When gaseous Ge(OH)(iPr-amd) (name: (N,N'-diisopropylacetamidinato)(hydroxo)germanium) is calculated with PBE0-D3(BJ)//ωB97X-D3(BJ) (remark: not checked against measurements; the ion is at best metastable; a dipole-bound anion wouldn't show in this basis), the adiabatic electron affinity EA_ad (anion undergoes rearrangement) is 0.01 eV.

When dicobalt hexacarbonyl tert-butylacetylene adsorbed on hydroxylated rutile SnO2(110), with 4.7 terminal OH and 4.7 bridging OH per nm² (coverage 0.78 per nm², intact) is calculated with rev-vdW-DF2//r²SCAN+rVV10 (remark: not checked against measurements; depends on the slab's thickness), the adsorption energy (negative if bound) is -0.74 eV.